Calculated properties

HSE06//r2SCAN+rVV10 predicts that the removal of one surface atom as H2O(g) on initially bare wurtzite ZnO(10-10), after adsorbing 4.5 H per nm² (1.34 nm² cell) (remark: not checked against measurements; an upper bound) has a removal energy (at the easiest site found, with any ligands taken from the surface) of 0.99 eV.